Computed values

ωB97M-V without VV10//ωB97X-D3(BJ) predicts that gaseous MnI(CO)5 (name: pentacarbonyliodomanganese) (remark: not checked against measurements) has a mean static electronic polarizability of 20.2 Å³. ωB97M-V without VV10//ωB97X-D3(BJ) gives gaseous ZrCpBr (name: bromo(cyclopentadienyl)zirconium) (remark: not checked against measurements) a mean static electronic polarizability of 18.7 Å³.